Computed values

a shorted capacitor of polar (Pca21) ZrO2 (111) between Ru(0001) electrodes, 6 cation planes thick, hcp Ru strained to fit the film, abrupt single-domain model, polarization counted from cubic fluorite, with 1/2 F added for each outermost cation at its top interface, polarized away from the top interface, at the interface that the polarization points away from by r2SCAN+rVV10 (remark: not checked against measurements) -> height of the film's outermost O atom relative to its last cation plane 2.20 Å
Ir(111)/Pca2_1-Hf$_{0.5}$Zr$_{0.5}$O$_{2}$(111)/Ir(111) junction in short circuit, 6 cation planes thick, ordered alloy, fcc Ir strained to fit the film, abrupt single-domain model, polarization counted from cubic fluorite, with 1/2 O removed and 1/2 N added for each outermost cation at its top interface, polarized toward the top interface, at the interface that the polarization points toward by r2SCAN+rVV10 (remark: not checked against measurements) -> height of the film's outermost O atom relative to its last cation plane 0.48 Å